Computed values

crystal; case; functional; remark; result
amorphous LaAlO3; one H2 molecule; r²SCAN on r²SCAN+rVV10 geometries; "not checked against measurements; a learned potential made the glass; for the intact gas, which may also react with the glass; in some cells the gas reacts beyond the saddle, or a lower path may be missing"; barrier to permeation (highest point of the easiest path through the glass, relative to the free gas, median over 5 cells) 1.43 eV
interstitial H near the interface of Al2SiO5 on GaN(0001); 2.8 Å into the amorphous Al2SiO5 from interface 2, the N face, (000-1), of GaN against Al2SiO5, bonded to 1 O at charge +1, bonded to 1 Al at charge -1; HISS; "one site in one model; one charge is only metastable; its depth differs with its charge; the same calculation in HSE06 missed its lab check"; transition level above valence band of GaN (+1/0) 5.14 eV